Computed values

reaction Ir(acac)(CO)2* → Ir(CO)2* + acac* on Ir(211) precovered with 1.6 acac per nm², 1.82 nm² cell, acac: acetylacetonate / rev-vdW-DF2 (remark: this method missed its lab check on clean surfaces' barriers; the layer rearranges into a higher form than its reference, and a lower one may exist; the layer has a lower arrangement that the search missed; the barrier may be too high, as the path starts above the reactants' lowest state; the search may have missed a lower arrangement of the layer) / activation energy from the adsorbed reactant: 0.32 eV
reaction Al(CH3)2Cl* → Al(CH3)Cl* + CH3* on Al/Sc-terminated Al3Sc(111) precovered with 3.0 (Cp) per nm², simulation cell of 2.03 nm² in the surface plane / RPBE//rev-vdW-DF2 (remark: the surface itself rearranges; may include a further rebuilding of the surface; the reactant is unbound in this method, so this means little) / activation energy from the adsorbed reactant: 1.13 eV
dissociation of adsorbed Pt(CH3)2(CO)2 into adsorbed Pt(CH2)(CH3)(CO)2 and adsorbed H on the Si-terminated (011) surface of PtSi (b < a < c setting) precovered with 17.7 Pt per nm², simulation cell of 1.58 nm² in the surface plane / optB88-vdW//rev-vdW-DF2 (remark: the same calculation in rev-vdW-DF2 missed its lab check on clean surfaces' barriers; an adsorbed state may be short-lived; it may split as it lands; the surface itself rearranges; only an estimate, as no saddle converged) / activation energy from the adsorbed reactant: 0.68 eV
the reaction AlBrI* → AlI* + Br* on Al-terminated D023-ZrAl3(110) / r2SCAN+rVV10//rev-vdW-DF2 (remark: the same calculation in rev-vdW-DF2 missed its lab check) / activation energy from the adsorbed reactant: 0.30 eV
reaction Ru(Me-amd)2(CO)2* → Ru(Me-amd)2(CO)* + CO* on Ru(0001) precovered with 5.0 CH3 per nm², 1.59 nm² cell, Me-amd: N,N'-dimethylacetamidinate / RPBE//rev-vdW-DF2 (remark: the reactant is unbound in this method, so this means little) / activation energy from the adsorbed reactant: 0.51 eV
reaction Hf(NH2)(Cp)* → HfCp(NH)* + H* on Hf/N-terminated HfN(100) / r2SCAN+rVV10//rev-vdW-DF2 (remark: the same calculation in rev-vdW-DF2 missed its lab check; the barrier may be too low, as DFT didn't follow the whole path) / activation energy from the adsorbed reactant: 0.76 eV
reaction Al(iPr-amd)(CH3)2* → Al(CH3)2* + iPr-amd* on Co(0001), iPr-amd: N,N'-diisopropylacetamidinate / rev-vdW-DF2 (remark: this method missed its lab check; the barrier may be far too high, as the path may not begin at the reactant's lowest pose; only an estimate, as no saddle converged) / activation energy from the adsorbed reactant: 1.03 eV / transition-state energy referenced to the vapor-phase reactant: -0.06 eV
dissociation of adsorbed Al(C2H5)2Cl into Al(C2H5)2* and Cl* on Al-terminated NiAl(100) / rev-vdW-DF2 (remark: this method missed its lab check) / activation energy from the adsorbed reactant: 0.14 eV / transition-state energy referenced to the vapor-phase reactant: -1.95 eV
decomposition of CH3CHNCH3* into CH3CNCH3* and H* over Ni/Si-terminated NiSi(010) (lattice constants ordered b < a < c) / RPBE//rev-vdW-DF2 / activation energy from the adsorbed reactant: 0.69 eV / transition-state energy referenced to the vapor-phase reactant: -0.38 eV
the reaction RhCp(CO)2* → Rh(cyclo[CCHCHCHCH])(CO)2* + H* on Rh(211) precovered with 1.7 (Cp) per nm², 1.78 nm² cell / RPBE//rev-vdW-DF2 (remark: the layer rearranges into a higher form than its reference, and a lower one may exist; an adsorbate's ring lies on the surface, and has nearly left its metal; the search may have missed a lower arrangement of the layer; the barrier may be too low, as DFT didn't follow the whole path; DFT didn't follow the whole path; the saddle is mainly another motion than the bond's breaking) / activation energy from the adsorbed reactant: 0.78 eV
OH(a) → H(a) + O(a) dissociation step on the Al/Ru-terminated RuAl(110) facet / r2SCAN+rVV10//rev-vdW-DF2 (remark: the same calculation in rev-vdW-DF2 missed its lab check; the slab's lower magnetic state isn't used) / activation energy from the adsorbed reactant: 0.90 eV
H2_ads → 2 H_ads on Mo(321) (CO precoverage = 9.0 nm⁻²), simulation cell of 1.11 nm² in the surface plane / r2SCAN+rVV10//rev-vdW-DF2 (remark: the same calculation in rev-vdW-DF2 missed its lab check on clean surfaces' barriers; the layer has a lower arrangement that the search missed; the search may have missed a lower arrangement of the layer) / activation energy from the adsorbed reactant: 0.18 eV / transition-state energy referenced to the vapor-phase reactant: -0.13 eV / E_TS(covered) − E_TS(clean), both relative to the gas phase: 0.43 eV
Ti(CH3)2(a) → Ti(CH2)(CH3)(a) + H(a) on Ti5Si3(0001)-Si/Ti / rev-vdW-DF2 (remark: this method missed its lab check; the program warned about an electronic state) / activation energy from the adsorbed reactant: 0.70 eV
SiH2I2* → SiHI2* + H* on Co/Si-terminated CoSi(100) with 4.3 preadsorbed PF3 per nm², simulation cell of 1.17 nm² in the surface plane / optB88-vdW//rev-vdW-DF2 (remark: the same calculation in rev-vdW-DF2 missed its lab check on clean surfaces' barriers) / activation energy from the adsorbed reactant: 0.48 eV / E_a,rev (from separately adsorbed products): 0.45 eV / transition-state energy referenced to the vapor-phase reactant: -0.58 eV
Al(CH3)3I* dissociating to Al(CH3)2I* + CH3* on Al/Cu-terminated η2 CuAl(001) in the b < c < a axis convention / rev-vdW-DF2 (remark: this method missed its lab check) / activation energy from the adsorbed reactant: 0.36 eV
SiF3I* → SiF3* + I* on Si-terminated ZrSi2(021) (c < a < b) / optB88-vdW//rev-vdW-DF2 (remark: the same calculation in rev-vdW-DF2 missed its lab check; the saddle is mainly another motion than the bond's breaking) / activation energy from the adsorbed reactant: 0.11 eV / transition-state energy referenced to the vapor-phase reactant: -0.35 eV
reaction Ni(CH2CHCH2)(Cp)* → Ni(CH2CCH2)(Cp)* + H* on Ni-terminated δ-Ni2Si(100) (axes b < a < c) precovered with 2.9 N(CH3)2 per nm², simulation cell of 1.05 nm² in the surface plane / RPBE//rev-vdW-DF2 (remark: the layer rearranges into a higher form than its reference, and a lower one may exist; an adsorbate's ring lies on the surface, and has nearly left its metal; the reactant is unbound in this method, so this means little) / activation energy from the adsorbed reactant: 1.28 eV
SiBr3I* → SiBr2I* + Br* on Si-terminated HfSi(210) (b < c < a) / optB88-vdW//rev-vdW-DF2 (remark: the same calculation in rev-vdW-DF2 missed its lab check; an adsorbate has partly split; a pose with a barely broken bond is lower; a lower path, on which other bonds change too, may exist; the barrier may be too low, as DFT didn't follow the whole path; it probably has a faster way to split) / activation energy from the adsorbed reactant: 0.25 eV
the reaction RhCl3* → RhCl2* + Cl* on Si-terminated MnP-type RhSi(011) (axes b < a < c) precovered with 15.2 H per nm², 1.58 nm² cell / optB88-vdW//rev-vdW-DF2 (remark: the same calculation in rev-vdW-DF2 missed its lab check on clean surfaces' barriers; an adsorbed state may be short-lived; the saddle has no imaginary mode on a rigid slab) / activation energy from the adsorbed reactant: 0.75 eV
the reaction Si3H8* → SiH3SiH2SiH2* + H* on Si-terminated IrSi(011) (axes b < a < c) precovered with 7.6 Si per nm², 1.57 nm² cell / RPBE//rev-vdW-DF2 (remark: the reactant is unbound in this method, so this means little) / activation energy from the adsorbed reactant: 0.41 eV
splitting of surface-bound SiH3CH3 into adsorbed SiH2CH3 and one hydrogen adatom on the silicon-terminated (112) face of tetragonal MoSi2 precovered with 16.9 fluorine atoms per square nanometer, simulation cell of 1.24 nm² in the surface plane / RPBE//rev-vdW-DF2 (remark: the surface itself rearranges; the layer has a lower arrangement that the search missed; the layer rearranges into a higher form than its reference, and a lower one may exist; may include a further rebuilding of the surface; only an estimate, as no saddle converged; the reactant is unbound in this method, so this means little) / activation energy from the adsorbed reactant: 2.05 eV
reaction TiCpCl3* → Ti(cyclo[CCHCHCHCH])Cl3* + H* on Si-terminated C54-TiSi2(111) precovered with 17.6 Ti per nm², simulation cell of 1.36 nm² in the surface plane / RPBE//rev-vdW-DF2 (remark: the program warned about an electronic state; an adsorbed state may be short-lived; it may split as it lands; only an estimate, as no saddle converged; further bonds break past the saddle) / activation energy from the adsorbed reactant: 0.53 eV
Al(CH3)3Cl* dissociation into Al(CH3)3* and Cl* on Al-terminated Al3Ta(110) with 8.6 preadsorbed C atoms per nm², simulation cell of 1.4 nm² in the surface plane / r2SCAN+rVV10//rev-vdW-DF2 (remark: the same calculation in rev-vdW-DF2 missed its lab check on clean surfaces' barriers; the surface itself rearranges; the layer rearranges into a lower form than its reference; the layer has a lower arrangement that the search missed; counts from the reactant's rearranged layer; may include a further rebuilding of the surface) / activation energy from the adsorbed reactant: 0.56 eV
F loss from SiF4* to give SiF3* and F* on the Si-terminated (110) facet of Mo3Si already carrying 14.8 Si adatoms per nm², simulation cell of 1.35 nm² in the surface plane / RPBE//rev-vdW-DF2 (remark: the layer has a lower arrangement that the search missed; the reactant is unbound in this method, so this means little) / activation energy from the adsorbed reactant: 1.45 eV